First-principles data

DD-PBE0 predicts that a-InGaZnO (In:Ga:Zn = 3:2:1) with one O atom replaced by F (3-fold O site, pre-defect distances 1.86/1.95 Å to Ga and 2.15 Å to In) (remark: a learned potential made the glass; not checked against measurements; one site in one model; includes a lasting rearrangement of the glass) has a (-/+) CTL below the CBM of -0.59 eV.
DFT-r2SCAN gives an O atom (bonded to 4 In; 2.64 Å from the defect) at interstitial H (charge -1; as H on metal; nearest metals Zn at 1.7 Å, In at 2.3 Å, In at 2.4 Å, In at 2.5 Å and In at 3.0 Å) in amorphous indium gallium zinc oxide with an atomic ratio of In:Ga:Zn = 4:1:1 (remark: such values missed their lab check; a learned potential made the glass; usually not the lowest form at this charge; includes a lasting rearrangement of the glass) an electric quadrupole coupling constant C_Q of the O-17 nucleus of -1.78 MHz and an EFG asymmetry parameter η of 0.72.
optB88-vdW//rev-vdW-DF2 predicts that the reaction H2* → 2 H* on Ni(111) (remark: not checked against measurements) has a ΔrE for separately adsorbed species of -0.79 eV.
B2GP-PLYP-D3(BJ)//ωB97X-D3(BJ) gives gaseous IrO2I (name: iododioxoiridium) (remark: not checked against measurements) a vertical ionization energy of 9.54 eV, an ionization energy (adiabatic) of 9.54 eV and an electron affinity (adiabatic) of 2.29 eV.
DFT-HSE06 gives tetragonal P42/nmc HfO2 with La and Ta substituting 12.5% and 12.5% of the cations, respectively (zero pressure, one Hf24La4Ta4O64 SQS) (remark: the same calculation in r2SCAN+rVV10 missed its lab check; the tetragonal cell is distorted, and is tetragonal only on average) a mean static relative permittivity at constant strain of 35.4, a lowest principal static dielectric constant at constant strain of 21.6, an intermediate principal static κ at fixed strain of 37.7 and a maximum principal static dielectric constant, strain-clamped of 46.7.
DFT-r2SCAN gives polar orthorhombic (Pca21) Hf0.5Zr0.5O2 with Mn on 9.38% of the cation sites and compensating vacancies on 4.69% of the O sites (stress-free, one quasi-random Zr15Hf14Mn3O61 cell) (remark: not checked against measurements) a bulk modulus (Voigt–Reuss–Hill average) of 192 GPa and a shear modulus (Voigt–Reuss–Hill average) of 85 GPa.
DD-PBE0 on HSE06 geometries predicts that the point defect V_Si in zircon (ZrSiO4) (charge -1, spin 1/2, about C1 symmetry, nucleus: Zr with 8 O at 1.98 to 2.39 Å, 3.21 Å from the atom with the most spin) (remark: the state is in doubt) has an e²qQ/h (⁹¹Zr) of 28.4 MHz and an atomic spin population (Voronoi partitioning) of -0.002 electrons.
RPBE//rev-vdW-DF2 gives Al(CH3)* dissociation into Al* and CH3* on Mo(321) (remark: this method puts whole depositions too far uphill) a ΔrE for separately adsorbed species of -0.43 eV.
scalar-relativistic PBE0 gives an isolated pair of neutral Ni and Nb atoms (lowest electronic state found, relative to the separate atoms) (remark: not checked against measurements) an interaction potential at an internuclear distance of 1.2 Å of 37.04 eV, an interaction potential at an internuclear distance of 1.3 Å of 21.43 eV, an interaction potential at an internuclear distance of 1.4 Å of 11.99 eV, an interaction potential at an internuclear distance of 1.5 Å of 6.314 eV, an interaction potential at an internuclear distance of 1.6 Å of 2.926 eV and an interaction potential at an internuclear distance of 1.8 Å of -0.351 eV.
r2SCAN+rVV10 predicts that the reaction Hf(OiPr)4 → C12H27HfO4* + H* (by C-H scission; Hf(OiPr)4 = tetraisopropoxohafnium) at a full inhibitor layer of acetic acid (bound by AcOH → C2H3O2* + ½ H2; 7.4 per nm²) on W (110), bare (1.48 nm² supercell) (remark: not checked against measurements; from a constrained structure, not a true saddle; the inhibitors move aside, over an unknown barrier) has an ETS relative to the separated reactants of 3.34 eV, an activation barrier from the adsorbed state of 4.24 eV and a ΔETS, inhibited minus uninhibited surface, each at its best site of 6.70 eV.
r2SCAN+rVV10 gives a free-standing (-101) film of 8 cation layers cut from monoclinic (P21/c) HfO2 (with 3 × (O replaced by 2 F) on each face per 35 Å² cell) (remark: not checked against measurements; the k-mesh can miss a band edge) an average ionization potential of the two surfaces of 8.50 eV, an electron affinity E_vac − EC (avg. of both sides) of 3.76 eV and a calculated bandgap energy (counting any surface states) of 4.73 eV.
a mean-field microkinetic model on optB88-vdW//rev-vdW-DF2 (worse than guessing on published processes) gives thermal ALD of TiSi2 on Si-terminated C54-TiSi2(111) using a Ti(CH3)Cl3/Si2Cl6/H2 pulse sequence (doses: 10 Pa for 2 s then 100 Pa for 10 s then 100 Pa for 10 s, with 5 s purges) (remark: this model missed its lab check; the model has no sink for the precursor's carbon, so any that stays limits growth; saturation is unsure, as dense layers rebuild the surface; etching, with solid C favoured; that may be false, as this functional puts deposition too far uphill; etching may be this functional's error) a net areal density of Si atoms added per cycle at 300 °C of -3.1 atoms/nm² and a net areal density of Ti atoms added per cycle at 300 °C of -1.5 atoms/nm².